Calculations on Mg$_{2}$Zn$_{3}$O$_{5}$ (No. 166) (P = 6 GPa) with DFT-PBE yield a ΔV/V of -3.412 %.

With DFT-r2SCAN, we obtain for BiO$_{2}$ (bismuth tetroxide) (No. 136) (P = 2 GPa) a ΔV/V of -1.410 %.

Calculations on BiNbO$_{4}$ (bismuth niobate) (No. 119) (P = 10 GPa) with DFT-PBE yield a ΔV/V of -6.032 %.

Calculations on Mo2CoNiP2 (P-62m) (at 6 GPa) with DFT-PBE yield a ΔV/V of -2.285 %.

With DFT (LDA), we obtain for Mn$_{6}$IrNiN$_{2}$ (No. 123) (P = 10 GPa) a ΔV/V of -2.759 %.

With DFT-PBEsol, we obtain for TiWN$_{2}$ (No. 166) (P = 6 GPa) a ΔV/V of -1.648 %.

With rev-vdW-DF2, we obtain for WMoP2Br2 (#187) (P = 1.5 GPa) a ΔV/V of -2.195 %.

With PBE+D3(BJ), we obtain for 3R-molybdenum disulphide (P = 0.5 GPa) a ΔV/V of -0.999 %.

Calculations on NbMoS$_{3}$Se (No. 156) (P = 2 GPa) with r²SCAN+D3(BJ) yield a ΔV/V of -3.766 %.

Calculations on CdHgSSe (No. 160) (P = 1 GPa) with DFT-PBEsol yield a ΔV/V of -1.686 %.

Calculations on SrIBr (strontium bromide iodide) (No. 129) (P = 1.5 GPa) with DFT-PBE yield a ΔV/V of -5.281 %.

Calculations on Bi$_{2}$FeAlO$_{6}$ (No. 123) (P = 12 GPa) with DFT-PBE yield a ΔV/V of -5.683 %.

Calculations on 1T-TiSe2 (P-3m1) (at 1.5 GPa) with r²SCAN+D3(BJ) yield a ΔV/V of -3.847 %.

With rev-vdW-DF2, we obtain for CdSnO$_{2}$ (No. 129) (P = 3 GPa) a ΔV/V of -6.717 %.

Calculations on AlInO$_{3}$ (No. 161) (P = 15 GPa) with DFT-PBE yield a ΔV/V of -7.679 %.

With DFT-PBE, we obtain for TlReS4 (I41/amd) (at 2 GPa) a ΔV/V of -10.06 %.

With PBE+D3(BJ), we obtain for PbSnAs$_{2}$ (No. 160) (P = 2 GPa) a ΔV/V of -7.488 %.

Calculations on In$_{2}$SeS (No. 156) (P = 3 GPa) with PBE+D3(BJ) yield a ΔV/V of -7.734 %.

With DFT-PBEsol, we obtain for ScGa$_{2}$Al$_{2}$N$_{5}$ (No. 160) (P = 2.5 GPa) a ΔV/V of -1.338 %.

With DFT-PBEsol, we obtain for B11 TiCu (P = 20 GPa) a ΔV/V of -10.35 %.

Calculations on CaCu$_{2}$O$_{2}$ (No. 141) (P = 15 GPa) with DFT-PBE yield a ΔV/V of -14.17 %.

With DFT-PBEsol, we obtain for ScInN$_{2}$ (No. 141) (P = 10 GPa) a ΔV/V of -4.550 %.

With r²SCAN+D3(BJ), we obtain for In$_{2}$Ga$_{2}$SSe$_{3}$ (No. 156) (P = 1 GPa) a ΔV/V of -3.198 %.

With DFT-r2SCAN, we obtain for Ti$_{3}$TaNb$_{4}$Ru$_{8}$ (No. 99) (P = 8 GPa) a ΔV/V of -3.074 %.

With DFT-PBEsol, we obtain for Ga$_{2}$Al$_{2}$B$_{3}$As$_{7}$ (No. 119) (P = 5 GPa) a ΔV/V of -4.798 %.

Calculations on hexagonal tungsten carbide (P = 12 GPa) with DFT-PBE yield a ΔV/V of -2.878 %.

Calculations on Ba$_{2}$TiPbO$_{6}$ (No. 123) (P = 4 GPa) with DFT-PBEsol yield a ΔV/V of -2.604 %.

Calculations on Pb$_{2}$ZrHfO$_{6}$ (No. 123) (P = 9 GPa) with DFT-PBE yield a ΔV/V of -4.918 %.

With DFT-PBE, we obtain for TaMo$_{3}$N$_{4}$ (No. 166) (P = 3 GPa) a ΔV/V of -0.910 %.

Calculations on Zn$_{5}$Sn (No. 155) (P = 5 GPa) with DFT-PBE yield a ΔV/V of -7.975 %.

With DFT-PBEsol, we obtain for NbP (I41md) (at 6 GPa) a ΔV/V of -2.751 %.

With PBE+D3(BJ), we obtain for In$_{3}$GaTeSe$_{3}$ (No. 156) (P = 0.5 GPa) a ΔV/V of -1.821 %.